Simulation summary

the reaction CH3OH* → CH3O* + H* on Ir(111) precovered with 1.9 (Cp) per nm², 1.61 nm² cell / harmonic transition-state theory on rev-vdW-DF2 (remark: this method missed its lab check on clean surfaces' barriers; the layer has a lower arrangement that the search missed) / log10(k_f/s⁻¹) at 200 °C: 6.6 / log10(k_f/s⁻¹) at 300 °C: 7.4 / log10(k_f/s⁻¹) at 400 °C: 8.0 / lg(k_rev/s⁻¹) at 300 °C, site-normalised, unit coverages: 7.5
the reaction Al(EtCp)* → Al* + (EtCp)* on Al/Ru-terminated RuAl(110) / harmonic transition-state theory on RPBE//rev-vdW-DF2 (remark: the barrier may be too low, as DFT didn't follow the whole path; DFT didn't follow the whole path) / log10(k_f/s⁻¹) at 200 °C: 2.2 / log10(k_f/s⁻¹) at 300 °C: 4.0 / log10(k_f/s⁻¹) at 400 °C: 5.3 / lg(k_rev/s⁻¹) at 300 °C, site-normalised, unit coverages: 8.3 / log10 of the reaction probability per gas-surface collision at 300 °C: 0.0
reaction Al(CH3CH(CH2)CH3)3* → Al(CH3CH(CH2)CH3)2* + CH3CH(CH2)CH3* on Al-terminated θ-CuAl2(001) precovered with 1.6 dmap per nm², 1.83 nm² cell, dmap: 1-dimethylamino-2-propoxide / harmonic transition-state theory on r²SCAN+rVV10//rev-vdW-DF2 (remark: the same calculation in rev-vdW-DF2 missed its lab check on clean surfaces' barriers; the layer rearranges into a higher form than its reference, and a lower one may exist; an adsorbed state may be short-lived; it may split as it lands; the surface itself rearranges; may be too fast, as any rise to the separated fragments isn't counted) / log10(k_f/s⁻¹) at 200 °C: 7.4 / log10(k_f/s⁻¹) at 300 °C: 8.1 / log10(k_f/s⁻¹) at 400 °C: 8.6
reaction Co(iPr-amd)2* → Co(iPr-amd)* + iPr-amd* on Si-terminated CoSi2(111) precovered with 6.1 H per nm², 1.49 nm² cell, iPr-amd: N,N'-diisopropylacetamidinate / harmonic transition-state theory on rev-vdW-DF2 (remark: this method missed its lab check on clean surfaces' barriers; the barrier may be far too high, as the path may not begin at the reactant's lowest pose; a lower path may have been missed; may be too fast, as any rise to the separated fragments isn't counted) / log10(k_f/s⁻¹) at 200 °C: 5.1 / log10(k_f/s⁻¹) at 300 °C: 6.3 / log10(k_f/s⁻¹) at 400 °C: 7.1
dissociation of adsorbed SiHCl3 into adsorbed SiCl3 and H on I-covered, Si-terminated tetragonal MoSi2(112) (5.6 I nm⁻²), A = 1.24 nm² / harmonic transition-state theory on r²SCAN+rVV10//rev-vdW-DF2 (remark: the same calculation in rev-vdW-DF2 missed its lab check on clean surfaces' barriers; the surface itself rearranges; the barrier may be too high, as the path starts above the reactants' lowest state; the layer rearranges into a higher form than its reference, and a lower one may exist; the search may have missed a lower arrangement of the layer; may be too fast, as any rise to the separated fragments isn't counted) / log10(k_f/s⁻¹) at 200 °C: -12.5 / log10(k_f/s⁻¹) at 300 °C: -8.2 / log10(k_f/s⁻¹) at 400 °C: -5.1
reaction SiF2* → SiF* + F* on Si-terminated ZrSi2(021) (axes c < a < b) / harmonic transition-state theory on rev-vdW-DF2 (remark: this method missed its lab check on barriers; the barrier may be too low, as DFT didn't follow the whole path) / log10(k_f/s⁻¹) at 200 °C: 6.3 / log10(k_f/s⁻¹) at 300 °C: 7.4 / log10(k_f/s⁻¹) at 400 °C: 8.2 / lg(k_rev/s⁻¹) at 300 °C, site-normalised, unit coverages: 5.2 / log10 of the reaction probability per gas-surface collision at 300 °C: 0.0
reaction Rh(EtCp)(CO)2* → Rh(EtCp)(CO)* + CO* on Rh(111) precovered with 10.2 O per nm², A = 1.57 nm² / harmonic transition-state theory on optB88-vdW//rev-vdW-DF2 (remark: the same calculation in rev-vdW-DF2 missed its lab check on clean surfaces' barriers; may be too fast, as any rise to the separated fragments isn't counted) / log10(k_f/s⁻¹) at 200 °C: 9.9 / log10(k_f/s⁻¹) at 300 °C: 10.4 / log10(k_f/s⁻¹) at 400 °C: 10.7 / log10 of the reactive sticking coefficient at 300 °C, neglecting site blocking by the layer: 0.0
the reaction Al(EtCp)I* → Al(EtCp)* + I* on Al-terminated Ni2Al3(10-11) / harmonic transition-state theory on optB88-vdW//rev-vdW-DF2 (remark: the same calculation in rev-vdW-DF2 missed its lab check on barriers) / log10(k_f/s⁻¹) at 200 °C: 11.4 / log10(k_f/s⁻¹) at 300 °C: 11.6 / log10(k_f/s⁻¹) at 400 °C: 11.7 / lg(k_rev/s⁻¹) at 300 °C, site-normalised, unit coverages: 8.9
the reaction Ru(acac)3* → Ru(CH3C(O)CHC(CH2)O)(acac)2* + H* on Ru(0001) precovered with 15.7 Zn per nm², 1.59 nm² cell, acac: acetylacetonate / harmonic transition-state theory on optB88-vdW//rev-vdW-DF2 (remark: the same calculation in rev-vdW-DF2 missed its lab check on clean surfaces' barriers; may be too fast, as any rise to the separated fragments isn't counted) / log10(k_f/s⁻¹) at 200 °C: -0.9 / log10(k_f/s⁻¹) at 300 °C: 1.4 / log10(k_f/s⁻¹) at 400 °C: 3.0 / log10 of the reaction probability per gas-surface collision at 300 °C: -11.8
reaction Ni(dmap)* + H* → Ni* + Hdmap* on Ni/Si-terminated NiSi(010) (axes b < a < c), Hdmap: 1-dimethylamino-2-propanol, dmap: 1-dimethylamino-2-propoxide / harmonic transition-state theory on optB88-vdW//rev-vdW-DF2 (remark: the same calculation in rev-vdW-DF2 missed its lab check on barriers; only an estimate, as no saddle converged) / base-10 logarithm of the per-site forward rate constant in s⁻¹ at 200 °C and unit coverages: -6.3 / base-10 logarithm of the per-site forward rate constant in s⁻¹ at 300 °C and unit coverages: -2.8 / base-10 logarithm of the per-site forward rate constant in s⁻¹ at 400 °C and unit coverages: -0.4 / lg(k_rev/s⁻¹) at 300 °C, site-normalised, unit coverages: 11.6
the reaction SiHCl3* → SiHCl2* + Cl* on Si-terminated PtSi(011) (axes b < a < c) precovered with 6.3 Cl per nm², 1.58 nm² cell / harmonic transition-state theory on rev-vdW-DF2 (remark: this method missed its lab check on clean surfaces' barriers; the barrier may be too high, as the path starts above the reactants' lowest state; the surface itself rearranges) / log10(k_f/s⁻¹) at 200 °C: -12.7 / log10(k_f/s⁻¹) at 300 °C: -8.4 / log10(k_f/s⁻¹) at 400 °C: -5.5 / log10 of the reactive sticking coefficient at 300 °C, neglecting site blocking by the layer: -22.1
the reaction TaH3(NH3)Cp2* → TaH3Cp2* + NH3* on N-terminated ε-TaN(10-11) / harmonic transition-state theory on rev-vdW-DF2 (remark: this method missed its lab check on barriers; an adsorbate's ring lies on the surface, and has nearly left its metal) / log10(k_f/s⁻¹) at 200 °C: 6.6 / log10(k_f/s⁻¹) at 300 °C: 7.8 / log10(k_f/s⁻¹) at 400 °C: 8.6 / lg(k_rev/s⁻¹) at 300 °C, site-normalised, unit coverages: -7.4
the reaction Si(CH3)2(N(C(CH3)(NCH(CH3)2))(CH(CH3)2))* → iPr-amd* + Si(CH3)2* on Co(0001), iPr-amd: N,N'-diisopropylacetamidinate / harmonic transition-state theory on RPBE//rev-vdW-DF2 / log10(k_f/s⁻¹) at 200 °C: 5.3 / log10(k_f/s⁻¹) at 300 °C: 6.6 / log10(k_f/s⁻¹) at 400 °C: 7.6 / lg(k_rev/s⁻¹) at 300 °C, site-normalised, unit coverages: -0.1
dissociation of adsorbed AlH(CH3)2 into adsorbed Al(CH3)2 and H on the Cl-covered, Al-terminated Al3Ta(110) surface (8.6 Cl nm⁻²), A = 1.4 nm² / harmonic transition-state theory on optB88-vdW//rev-vdW-DF2 (remark: the same calculation in rev-vdW-DF2 missed its lab check on clean surfaces' barriers; the surface itself rearranges; the layer rearranges into a lower form than its reference; the layer has a lower arrangement that the search missed; counts from the reactant's rearranged layer; may include a further rebuilding of the surface; the barrier may be too low, as DFT didn't follow the whole path) / log10(k_f/s⁻¹) at 200 °C: 12.3 / log10(k_f/s⁻¹) at 300 °C: 12.5 / log10(k_f/s⁻¹) at 400 °C: 12.6
the reaction Hf(CH3O)(MeCp)2(NH)* + H* → Hf(MeCp)2(NH)* + CH3OH* on Hf/N-terminated HfN(100) / harmonic transition-state theory on r²SCAN+rVV10//rev-vdW-DF2 (remark: the same calculation in rev-vdW-DF2 missed its lab check on barriers; a much lower path may exist; only an estimate, as no saddle converged) / base-10 logarithm of the per-site forward rate constant in s⁻¹ at 200 °C and unit coverages: -21.4 / base-10 logarithm of the per-site forward rate constant in s⁻¹ at 300 °C and unit coverages: -15.3 / base-10 logarithm of the per-site forward rate constant in s⁻¹ at 400 °C and unit coverages: -11.0
the reaction Mo(PF3)6* → Mo(PF3)5* + PF3* on Mo(110) precovered with 8.0 CO per nm², 1.75 nm² cell / harmonic transition-state theory on rev-vdW-DF2 (remark: this method missed its lab check on clean surfaces' barriers; may be too fast, as any rise to the separated fragments isn't counted) / log10(k_f/s⁻¹) at 200 °C: -1.9 / log10(k_f/s⁻¹) at 300 °C: 0.8 / log10(k_f/s⁻¹) at 400 °C: 2.7 / log10 of the reactive sticking coefficient at 300 °C, neglecting site blocking by the layer: -12.9
dissociation of adsorbed CH4 into adsorbed CH3 and H on the Cl-covered, Si-terminated NbSi2(10-12) surface (3.9 Cl nm⁻²), A = 1.53 nm² / harmonic transition-state theory on RPBE//rev-vdW-DF2 / log10(k_f/s⁻¹) at 200 °C: -5.9 / log10(k_f/s⁻¹) at 300 °C: -3.2 / log10(k_f/s⁻¹) at 400 °C: -1.2 / lg(k_rev/s⁻¹) at 300 °C, site-normalised, unit coverages: -1.4 / log10 of the reactive sticking coefficient at 300 °C, neglecting site blocking by the layer: -16.5
loss of one H atom from adsorbed CH3O to the Si/Ti-terminated Ti5Si3(0001) surface, leaving HCHO* and H* / harmonic transition-state theory on r²SCAN+rVV10//rev-vdW-DF2 (remark: the same calculation in rev-vdW-DF2 missed its lab check on barriers; run without spin, with rev-vdW-DF2's change with spin added; the program warned about an electronic state) / log10(k_f/s⁻¹) at 200 °C: 3.8 / log10(k_f/s⁻¹) at 300 °C: 5.2 / log10(k_f/s⁻¹) at 400 °C: 6.2 / lg(k_rev/s⁻¹) at 300 °C, site-normalised, unit coverages: -1.8
reaction NiCp(NO)* → Ni(NO)* + (Cp)* on Ni-terminated δ-Ni2Si(100) (axes b < a < c) precovered with 22.9 Ni per nm², A = 1.05 nm² / harmonic transition-state theory on rev-vdW-DF2 (remark: this method missed its lab check on clean surfaces' barriers; the saddle has no imaginary mode on a rigid slab; may be too fast, as any rise to the separated fragments isn't counted) / log10(k_f/s⁻¹) at 200 °C: 11.1 / log10(k_f/s⁻¹) at 300 °C: 11.5 / log10(k_f/s⁻¹) at 400 °C: 11.7 / log10 of the reaction probability per gas-surface collision at 300 °C: 0.0
reaction CO* → C* + O* on Al/Cu-terminated η2-CuAl(001) (axes b < c < a) / harmonic transition-state theory on rev-vdW-DF2 (remark: this method missed its lab check on barriers; the surface itself rearranges) / log10(k_f/s⁻¹) at 200 °C: 2.1 / log10(k_f/s⁻¹) at 300 °C: 3.7 / log10(k_f/s⁻¹) at 400 °C: 4.8 / lg(k_rev/s⁻¹) at 300 °C, site-normalised, unit coverages: -2.7 / log10 of the reaction probability per gas-surface collision at 300 °C: -5.2
elementary step Si2Cl6* → SiCl2SiCl3* + Cl* on the Cl-precovered (7.8 per nm²) Si-terminated NiSi2(111) surface, A = 1.15 nm² / harmonic transition-state theory on optB88-vdW//rev-vdW-DF2 (remark: the same calculation in rev-vdW-DF2 missed its lab check on clean surfaces' barriers; the surface itself rearranges; the layer rearranges into a higher form than its reference, and a lower one may exist; the saddle is mainly another motion than the bond's breaking; may be too fast, as any rise to the separated fragments isn't counted) / log10(k_f/s⁻¹) at 200 °C: -19.8 / log10(k_f/s⁻¹) at 300 °C: -14.1 / log10(k_f/s⁻¹) at 400 °C: -10.2 / log10 of the reactive sticking coefficient at 300 °C, neglecting site blocking by the layer: -27.0
reaction SiH3Cl* → SiH2Cl* + H* on Si-terminated Mo3Si(110) precovered with 3.0 CO per nm², A = 1.35 nm² / harmonic transition-state theory on optB88-vdW//rev-vdW-DF2 (remark: the same calculation in rev-vdW-DF2 missed its lab check on clean surfaces' barriers) / log10(k_f/s⁻¹) at 200 °C: 11.1 / log10(k_f/s⁻¹) at 300 °C: 11.5 / log10(k_f/s⁻¹) at 400 °C: 11.8 / log10 of the reactive sticking coefficient at 300 °C, neglecting site blocking by the layer: 0.0
the reaction AlCpI* → Al(Cp)* + I* on Al/Ir-terminated IrAl(110) / harmonic transition-state theory on r²SCAN+rVV10//rev-vdW-DF2 (remark: the same calculation in rev-vdW-DF2 missed its lab check on barriers; an adsorbate's ring lies on the surface, and has nearly left its metal; the saddle has no imaginary mode on a rigid slab; close to its periodic image, so may depend on the cell's size) / log10(k_f/s⁻¹) at 200 °C: 5.2 / log10(k_f/s⁻¹) at 300 °C: 6.4 / log10(k_f/s⁻¹) at 400 °C: 7.3
reaction HI* → H* + I* on Ru/Si-terminated CsCl-type RuSi(110) precovered with 5.1 I per nm², A = 0.97 nm² / harmonic transition-state theory on rev-vdW-DF2 (remark: this method missed its lab check on clean surfaces' barriers) / log10(k_f/s⁻¹) at 200 °C: 11.4 / log10(k_f/s⁻¹) at 300 °C: 11.7 / log10(k_f/s⁻¹) at 400 °C: 11.9
HBr(ad) → Br(ad) + H(ad) on the Si-terminated tetragonal WSi2(112) slab pre-dosed with 6.4 Br per nm², A = 1.24 nm² / harmonic transition-state theory on optB88-vdW//rev-vdW-DF2 (remark: the same calculation in rev-vdW-DF2 missed its lab check on clean surfaces' barriers; the surface itself rearranges; the layer has a lower arrangement that the search missed) / log10(k_f/s⁻¹) at 200 °C: 8.1 / log10(k_f/s⁻¹) at 300 °C: 8.8 / log10(k_f/s⁻¹) at 400 °C: 9.3
splitting of surface-bound NH3 into surface-bound NH2 and H on the Al/Co-terminated (110) face of CoAl already carrying 6.6 AlCl adsorbates per square nanometer, A = 0.91 nm² / harmonic transition-state theory on rev-vdW-DF2 (remark: this method missed its lab check on clean surfaces' barriers) / log10(k_f/s⁻¹) at 200 °C: 2.8 / log10(k_f/s⁻¹) at 300 °C: 4.5 / log10(k_f/s⁻¹) at 400 °C: 5.6 / lg(k_rev/s⁻¹) at 300 °C, site-normalised, unit coverages: 1.8
reaction Si(CH3)3(OCH(CH2N(CH3)2)(CH3))* → Si(CH3)2(OCH(CH2N(CH3)2)(CH3))* + CH3* on Ni(111) / harmonic transition-state theory on optB88-vdW//rev-vdW-DF2 (remark: the same calculation in rev-vdW-DF2 missed its lab check on barriers) / log10(k_f/s⁻¹) at 200 °C: -7.8 / log10(k_f/s⁻¹) at 300 °C: -4.4 / log10(k_f/s⁻¹) at 400 °C: -2.0 / lg(k_rev/s⁻¹) at 300 °C, site-normalised, unit coverages: -6.5 / log10 of the reaction probability per gas-surface collision at 300 °C: -9.5
reaction Ti(CH3)2(Cp)* → Ti(CH3)2* + (Cp)* on N/Ti-terminated TiN(100) / harmonic transition-state theory on optB88-vdW//rev-vdW-DF2 (remark: the same calculation in rev-vdW-DF2 missed its lab check on barriers; the saddle has no imaginary mode on a rigid slab) / log10(k_f/s⁻¹) at 200 °C: -2.2 / log10(k_f/s⁻¹) at 300 °C: 0.6 / log10(k_f/s⁻¹) at 400 °C: 2.7 / lg(k_rev/s⁻¹) at 300 °C, site-normalised, unit coverages: 8.6
reaction Ti(N(CH3)2)2Cl2* → Ti(N(CH3)2)2Cl* + Cl* on Al-terminated γ-TiAl(110) precovered with 3.7 CH3CH(CH2)CH3 per nm², A = 1.37 nm² / harmonic transition-state theory on rev-vdW-DF2 (remark: this method missed its lab check on clean surfaces' barriers; the surface itself rearranges; the layer rearranges into a higher form than its reference, and a lower one may exist; may include a further rebuilding of the surface; getting through the layer probably has a higher barrier; may be too fast, as any rise to the separated fragments isn't counted) / log10(k_f/s⁻¹) at 200 °C: -11.2 / log10(k_f/s⁻¹) at 300 °C: -7.8 / log10(k_f/s⁻¹) at 400 °C: -5.4 / log10 of the reactive sticking coefficient at 300 °C, neglecting site blocking by the layer: -21.3
CH3NH2_ads → CH3_ads + NH2_ads on ScSi(010) (Sc/Si-term., c < a < b) / harmonic transition-state theory on r²SCAN+rVV10//rev-vdW-DF2 (remark: the same calculation in rev-vdW-DF2 missed its lab check on barriers) / log10(k_f/s⁻¹) at 200 °C: -0.2 / log10(k_f/s⁻¹) at 300 °C: 2.2 / log10(k_f/s⁻¹) at 400 °C: 3.8 / lg(k_rev/s⁻¹) at 300 °C, site-normalised, unit coverages: -10.0 / log10 of the reaction probability per gas-surface collision at 300 °C: -3.7
reaction Al(CH3CH(CH2)CH3)(Me-amd)* → Al(Me-amd)* + CH3CH(CH2)CH3* on Al-terminated NiAl(100), Me-amd: N,N'-dimethylacetamidinate / harmonic transition-state theory on optB88-vdW//rev-vdW-DF2 (remark: the same calculation in rev-vdW-DF2 missed its lab check on barriers) / log10(k_f/s⁻¹) at 200 °C: -4.2 / log10(k_f/s⁻¹) at 300 °C: -1.2 / log10(k_f/s⁻¹) at 400 °C: 1.0 / lg(k_rev/s⁻¹) at 300 °C, site-normalised, unit coverages: -1.7
the reaction CH2NC* → CH2* + CN* on Si/Ti-terminated C54-TiSi2(131) (axes a < b < c) / harmonic transition-state theory on optB88-vdW//rev-vdW-DF2 (remark: the same calculation in rev-vdW-DF2 missed its lab check on barriers) / log10(k_f/s⁻¹) at 200 °C: 2.6 / log10(k_f/s⁻¹) at 300 °C: 4.3 / log10(k_f/s⁻¹) at 400 °C: 5.6 / lg(k_rev/s⁻¹) at 300 °C, site-normalised, unit coverages: -2.6